{"compound": "rhombohedral MgAlPS", "space_group": "R3m, rhombohedral", "method": "DD-RSH-CAM", "computed bandgap energy [eV]": 3.45}
{"compound": "monoclinic Nb2NiTe6", "space_group": "C2/m, monoclinic", "method": "r²SCAN+rVV10", "V/N [Å³ per atom]": 26.1}
{"compound": "tetragonal MgAs2P2", "space_group": "P4_12_12, tetragonal", "system": "temperature: 900, bands: hse06, carriers: electrons, doping: 19", "method": "AMSET without the carriers' screening of phonons (r²SCAN's bands fitted to HSE06's, with spin-orbit coupling)", "AMSET-predicted Seebeck coefficient α at 900 K for 10¹⁹ cm⁻³ electron doping [μV/K]": -552, "AMSET power factor at 900 K and optimal electron doping [μW/(cm K²)]": 49.9, "AMSET power factor at 900 K and optimal electron doping along the most favourable axis [μW/(cm K²)]": 68.4, "n-type power factor anisotropy at 900 K (AMSET, best-axis peak over worst-axis value at the same doping)": 5.2, "maximum figure of merit zT under electron doping at 900 K using an assumed lattice thermal conductivity": 1.84}
{"compound": "rhombohedral AlHfTe3", "space_group": "R-3, rhombohedral", "method": "r2SCAN", "wavenumber of the lowest optical phonon at the Γ point [cm-1]": 51, "highest Γ-point phonon frequency without LO–TO splitting [cm-1]": 412}
{"compound": "monoclinic Ba2YAlO5", "space_group": "P2_1/m, monoclinic", "method": "r2SCAN", "V/N [Å³ per atom]": 16.1}
{"compound": "rhombohedral TlYTe2", "space_group": "R-3m, rhombohedral", "method": "r²SCAN+rVV10", "bulk elastic modulus [GPa]": 36}
{"compound": "Zn2Mn2GeO8", "space_group": "C2/m", "method": "r2SCAN", "maximum atomic magnetic moment μ_max [μ_B]": 2.44, "Js [T]": 0.00, "energy of the lowest non-ferromagnetic order relative to the ferromagnetic state [meV per magnetic atom]": -14}
{"compound": "RbTe2O6", "space_group": "P63mc", "method": "r2SCAN", "G [GPa]": 48, "E-modulus [GPa]": 119}